When CCHCHCCO_ads on platinum (111) is calculated with rev-vdW-DF2 (remark: this method missed its lab check), the ΔE_form with CH4, H2O and H2 gases as the energy reference is 5.95 eV.
When a single Ti adatom on bare GaAs(110) is calculated with rev-vdW-DF2 (remark: the same calculation in r2SCAN+rVV10 missed its lab check on barriers; the search for paths was incomplete; the adatom is metastable, as it's lower once it enters or rearranges the surface; it may sink or react before it hops; a saddle lies slightly off the traced path; it lies within the top layers, so is no ordinary adatom; relaxed in another spin state, of nearly the same energy; assumes that the spin changes freely along the path; functionals disagree on its spin), the hopping diffusion barrier E_hop along the next-easiest direction after the easiest is 1.187 eV.